- YCl3 (P63/m), -2.4% uniaxial strain along [0001]: DFT-r2SCAN (remark: doubtful) mh* (harmonic average over directions) 1.304 m₀
- ZrSiC₂ (No. 160): DFT-r2SCAN mh* (harmonic average over directions) 0.811 m₀
- Ag₇InO₄ (No. 166): mBJ mh* (harmonic average over directions) 0.409 m₀
- beta-tridymite SiO2 (P63/mmc), at 2 GPa: DFT-PBE (remark: doubtful) mh* (harmonic average over directions) 1.481 m₀
- Ta₂O₅ (No. 12): DFT (LDA) (remark: doubtful) mh* (harmonic average over directions) 1.282 m₀
- GaIn₃Se₂S₂ (No. 156), -1.2% biaxial strain in the (0001) plane: DFT (LDA) mh* (harmonic average over directions) 0.221 m₀
- SnSi5C6 (Cm): DFT-PBEsol mh* (harmonic average over directions) 0.517 m₀
- ordered Zr₀.₅Ti₀.₅O₂ (No. 65), -1% biaxial strain in the (001) plane: vdW-DF-C09 mh* (harmonic average over directions) 1.799 m₀
- GaInS₃ (No. 12): DFT-PBEsol (remark: doubtful) mh* (harmonic average over directions) 0.971 m₀
- ZnMgAsF (No. 156): r2SCAN+SOC mh* (harmonic average over directions) 0.710 m₀
- ordered Sn₀.₅Si₀.₅C (No. 156), +3% uniaxial strain along [1-100]: DFT-PBEsol mh* (harmonic average over directions) 0.455 m₀, strain energy 10.62 meV atom⁻¹, uniaxial normal stress (compression negative) 8.648 GPa
- orthorhombic ZnSiN2 (Pna21): rSCAN mh* (harmonic average over directions) 1.211 m₀
- Sn₂PbBaO₆ (No. 123): DFT-PBEsol (remark: doubtful) mh* (harmonic average over directions) 1.404 m₀
- Cs6Se2ICl (P-6m2): DFT (LDA) mh* (harmonic average over directions) 2.690 m₀
- Mo₂S₂SeTe (No. 156), -0.5% biaxial strain in the (0001) plane: rVV10 mh* (harmonic average over directions) 0.997 m₀, strain energy 0.674 meV atom⁻¹, mean in-plane normal stress in the tension-positive convention -1.034 GPa
- CrPS₄ (No. 12), -2.25% biaxial strain in the (001) plane, other dimensions held: DFT (LDA) (remark: doubtful: the gap is so narrow that the bands may be inverted) mh* (harmonic average over directions) 0.939 m₀